First-principles data

| Crystal | Space group | Case | Functional | Remark | Result |
|---|---|---|---|---|---|
| Hf3S4Se2 | P-3m1 | P-3m1 ordered phase, 17% dissimilar pairs | PET-MAD-S 1.6+D3(BJ) (machine-learned potential) | - | average volume per atom 23 A^3/atom |
| Cu2KRb | Fm-3m | at a pressure of 2 GPa | PET-OMAD-S (machine-learned potential) | - | average volume per atom 28 A^3/atom |
| YGaN2 | P4/mmm | - | DFT-PBE | without LO-TO splitting | top zone-centre optical mode 528 1/cm |
| Al3P2Sb | P3m1 | - | r2SCAN+D3(BJ) | - | ΔH_f -0.5 eV/atom |